Calculations on the potassium promethium fluoride KPmF$_{4}$ in P4/mmm with r2SCAN yield a volume of 16.1 Å³/atom.

With r2SCAN+rVV10, we obtain for SrPbP$_{2}$S$_{6}$ in P2$_{1}$ a volume of 23.4 Å³/atom.

With HSE06, we obtain for LiPbLuF6 in P-6, hexagonal a volume of 13.0 Å³/atom.

With PBE, we obtain for PrRu3Si2 in P6/mmm, hexagonal a volume of 16.7 Å³/atom.